Calculated properties

At the r2SCAN+rVV10 level, a neutral missing Nb atom (VNb) in NbNiSi in #74 (cell size N<sub>atoms</sub> = 36) shows an average DOS within approximately ±0.4 eV of the Fermi level of 0.612 states/eV per atom.

According to r²SCAN, In incorporated on the Si sublattice (InSi) in diiron silicide in #164 (1 out of 12) (remark: doubtful) has a cell parameter a of 3.984 Å, a cell length c of 4.938 Å, an average nearest-neighbor distance at the 8-coordinate dopant site of 2.588 Å and a volume change per atom of 6.620 %.

At the optB88-vdW level, Cu incorporated on the Ag sublattice (CuAg) in La<sub>2</sub>AgBi in #123 (1 out of 8) shows an average DOS within approximately ±0.4 eV of the Fermi level of 0.837 states/eV per atom.

At the GGA-PBEsol level, the (001) surface of HfTi<sub>5</sub>Ga<sub>6</sub> in #71 (6.0-Å-thick slab) shows a surface energy σ of 1.7 J m-2.

According to HSE, Ca<sub>2</sub>Mg<sub>3</sub>Ag in #194 has an average DOS within approximately ±0.4 eV of the Fermi level of 0.522 states/eV per atom.

At the r2SCAN+D3(BJ) level, Sn incorporated on the Mg sublattice (SnMg) (next to 2 Cu, 2 La and 8 Mg) in Mg<sub>4</sub>LaCu in #189 (1 out of 24) (remark: doubtful) shows a substitution energy E<sub>sub</sub> of -1.3 eV.

According to HSE, the (001) surface of ordered CaSe<sub>0.8</sub>Te<sub>0.2</sub> in #87 (9.0-Å-thick slab) has a theoretical band gap of 3.1 eV.

According to GGA-PBEsol, S substituting for O (site 1 of 4) in CsB2TaO6 in Pmn21 (1 in 24) has a substitution energy E<sub>sub</sub> of 3.4 eV.